Computed values

| Crystal | Space group | Case | Functional | Remark | Result |
|---|---|---|---|---|---|
| monoclinic ZrO2 | P2_1/c | La-Nb pair (La_Zr–Nb_Zr), defect charge +1, electron spin 1/2, point symmetry ~C1 | PBEsol on HSE06 geometries | a lower, rearranged state exists | total spin population on the La atoms 0.03 electrons; total spin population on the Nb atoms 0.00 electrons; total spin population on the O atoms 0.99 electrons; total spin population on the Zr atoms -0.02 electrons |
| hexagonal La2O3 | P-3m1 | Si-Zr pair (Si_La–Zr_La), charge state +1, total spin 1/2, point group approx. Cs | r²SCAN on HSE06 geometries | this charge is never the stable one | total spin population on the La atoms 0.16 electrons; total spin population on the O atoms 0.33 electrons; total spin population on the Si atoms 0.01 electrons; total spin population on the Zr atoms 0.50 electrons |